At the r²SCAN level, the (100) face of tetragonal FePt<sub>4</sub> (I4/m) (12.2 Å film) shows a vacuum work function of 5.2 eV.
At the LDA level, a neutral O vacancy (VO) (site 1 of 2) in hexagonal CsRbLa<sub>2</sub>O<sub>4</sub> (P-6m2) (32-atom cell, from the pure elements) (remark: doubtful: it includes the strain energy of another functional's geometry) shows an E<sub>form</sub> of 6.5 eV.
According to GGA-PBEsol, a neutral Mn vacancy in Tl2MnSnTe4 (I-42m) (32-atom cell) (remark: not the ground state) has a net magnetic moment of the simulation cell (spin only) of 13.07 μ_B and a largest local magnetic moment (spin contribution) of 4.119 μ_B.
According to HSE06, a neutral In vacancy (8-fold site) in Ca3Zn8In3 (C2/m) (28-atom cell) has a DOS within ~0.4 eV of E<sub>F</sub> of 0.371 states/eV per atom.
According to optB88-vdW, orthorhombic Hf<sub>4</sub>Ti<sub>2</sub>SiGe<sub>3</sub> (Amm2) has a DOS within ~0.4 eV of E<sub>F</sub> of 0.801 states/eV per atom and a mixing energy relative to Hf<sub>2</sub>TiSi<sub>2</sub> and Hf<sub>2</sub>TiGe<sub>2</sub> in the P4/mbm structure of 1.567 meV per atom.
According to HSE06, Au on the Ni site (AuNi) in hexagonal HfPdNiAl (P6<sub>3</sub>mc) (1 in 8) has a ΔE<sub>sub</sub> of 0.0 eV.
At the HSE06 level, Pd on the Al site (PdAl) (site 3 of 3) in hexagonal WAl<sub>5</sub> (P6<sub>3</sub>22) (1 in 30) (remark: doubtful: the average over energy may be far from the value at the Fermi level itself, and can even change the other way) shows a DOS within ~0.4 eV of E<sub>F</sub> of 0.163 states/eV per atom.
At the r2SCAN-L level, Cs on the Ba site (CsBa) in cubic perovskite BaMoO<sub>3</sub> (Pm-3m) (1 in 8) shows a DOS within ~0.4 eV of E<sub>F</sub> of 0.396 states/eV per atom.